First-principles data

HSE06 on r2SCAN geometries gives an O atom (bonded to 2 In and 2 Zn; 3.15 Å from the defect) at an O vacancy holding two H (charge +2; as one H on metal and a hydroxyl; the missing O was bonded to 1 In, 1 Ga and 1 Zn; nearest metals Zn at 1.9 Å, Ga at 2.0 Å, In at 2.5 Å, Ga at 2.7 Å and Ga at 3.1 Å) in amorphous InGaZnO4 (remark: such values missed their lab check; a learned potential made the glass) a C_Q(¹⁷O) of 1.80 MHz.